Calculated properties

Task: estimate the DFT (PBE) result for B2 CoAl (+2% strain along [111], no Poisson relaxation).
Answer: minimum optical phonon frequency ω_min at the Γ point (imaginary modes negative) 297.6 cm⁻¹

Q: What does DFT (PBE) give for brookite (TiO2) ((001) in-plane biaxial strain of -4.5%)?
A: The average in-plane normal stress (+ tensile, − compressive) is -14.39 GPa.

Task: estimate the DFT-LDA result for tetragonal InBN2 (No. 115).
Answer: theoretical E_gap 0.9 eV

Q: What does PET-OMAD-S (machine-learned potential) give for tetragonal SiGe (No. 119) ((001) in-plane biaxial strain of -2.4%)?
A: The volume per atom is 21 Å^3/atom.